First-principles data

## reaction Mo(PhEt)2(g) + 11 CH3OH(g) → Mo(s) + 11 CO(g) + 16 CH4(g), PhEt: ethylbenzene
CCSD(T) with measured sublimation enthalpies results
reaction enthalpy at 298 K: -4.31 eV

## reaction Ru(C6H6)(tmm)(g) + 8 H2O(g) → Ru(s) + C6H6(g) + 4 CO2(g) + 11 H2(g), tmm: trimethylenemethane
CCSD(T) with measured sublimation enthalpies results
reaction enthalpy at 298 K: 1.93 eV